DFT results

Compound	System	Functional	Remark	Adsorption energy difference from the bare surface (positive if weaker) [eV]
Ir(hfac)(CO)2 adsorbed on Ir(211) precovered with 2.2 Si per nm²	1.82 nm² cell, hfac: hexafluoroacetylacetonate	RPBE//rev-vdW-DF2	the same calculation in rev-vdW-DF2 missed its lab check on clean surfaces; an adsorbed state may be short-lived; it binds differently on the clean surface	0.83
Co(iPr-amd)2 adsorbed on Co/Si-terminated CoSi(100) precovered with 2.6 CH3 per nm²	1.56 nm² cell, iPr-amd: N,N'-diisopropylacetamidinate	optB88-vdW//rev-vdW-DF2	the same calculation in rev-vdW-DF2 missed its lab check on clean surfaces; a bond is so stretched that an adsorbate may be little more than its pieces; close to its periodic image, so may depend on the cell's size	0.88
SiH<sub>3</sub>SiHSiH<sub>3</sub>/Si-terminated Mo<sub>3</sub>Si(110) with an F precoverage of 14.8 nm⁻²	1.35 nm² surface supercell	r²SCAN+rVV10//rev-vdW-DF2	the same calculation in rev-vdW-DF2 missed its lab check on clean surfaces; the surface itself rearranges; the layer rearranges into a lower form than its reference; an adsorbate has partly split; may include a further rebuilding of the surface	2.22
Ru(CO)<sub>4</sub> on the CO-modified RuAl(100) slab (aluminum termination, initial CO surface density 7.4 per nm²)	1.07 nm² surface supercell	optB88-vdW//rev-vdW-DF2	the same calculation in rev-vdW-DF2 missed its lab check on clean surfaces; an adsorbed state may be short-lived; it may split as it lands	0.58